Simulation summary

cubic Mg₂YAg in F4̄3m, no. 216 / DFT-PBEsol / electron-phonon resistivity at 300 K: 25 micro-ohm cm
orthorhombic CaCu in Cmcm, no. 63, on the lattice of SrCu / DFT-PBEsol (remark: without LO-TO splitting) / highest Γ-point phonon frequency: 181 cm^-1
trigonal BaSr₂Al₂MoO₉ in P3̄m1, no. 164 / DFT (LDA) (remark: doubtful: it includes the strain energy of another functional's geometry) / formation enthalpy: -3.2 eV/atom
Al2C in P63/mmc / mBEEF (remark: doubtful: it includes the strain energy of another functional's geometry) / formation enthalpy: -0.2 eV/atom
tetragonal Mg₃BeN₂O in P4/mmm, no. 123 / SevenNet-0 (machine-learned potential) / elastic modulus C44: 38.40 GPa / Hill-averaged Poisson ratio: 0.297 / aggregate compressional wave velocity VP: 8.619 km/s / shear sound speed (polycrystalline): 4.631 km/s / Debye temperature (elastic): 704.7 K
KLiHgF6 in P312 / DFT-r2SCAN / atomic volume: 16 Å³/atom
trigonal LiInS₂ (lithium indium disulfide) in P3m1, no. 156 / PET-OMat-S (machine-learned potential) / elastic modulus C44: 10.29 GPa / Hill-averaged Poisson ratio: 0.335
monoclinic MgSe₂ in C2/m, no. 12 / DFT-PBEsol / formation enthalpy: -0.7 eV/atom
cubic CaGa₂O₄ (monocalcium gallate) in Fd3̄m, no. 227 / DFT-r2SCAN / formation enthalpy: -2.4 eV/atom
trigonal Cd₄SSeTe₂ in P3m1, no. 156 / PET-OMAD-S (machine-learned potential) (remark: without LO-TO splitting) / highest Γ-point phonon frequency: 267 cm^-1
monoclinic RbNaAg₄Au₂S₄ in C2/m, no. 12 / SevenNet-l3i5 (machine-learned potential) (remark: doubtful: the cell and its end members may not have kept one structure) / mixing energy relative to RbAg₂AuS₂ and NaAg₂AuS₂ in the C2/m structure: 6.737 meV atom⁻¹
hexagonal Ta₄SnC₂As in P6̄m2, no. 187 / DFT-PBEsol / density of states N(E) averaged over approximately EF ± 0.2 eV: 0.403 states/eV per atom / polycrystalline shear modulus in the Voigt-Reuss-Hill approximation: 97.88 GPa / modulus of elasticity (Hill average): 253.3 GPa / elastic modulus C11: 307.6 GPa / elastic modulus C12: 109.3 GPa / elastic modulus C13: 179.1 GPa
orthorhombic NbAu in Cmme, no. 67 / DFT-PBEsol / atomic volume: 17 Å³/atom
MgZrO3 in R-3c / GW (G₀W₀@HSE06) / calculated direct band gap: 6.303 eV
orthorhombic NbPtMo₂Se₈ in Pmm2, no. 25 / rVV10 / atomic volume: 22 Å³/atom
orthorhombic NiCuGa in Amm2, no. 38 / DFT-r2SCAN / formation enthalpy: -0.1 eV/atom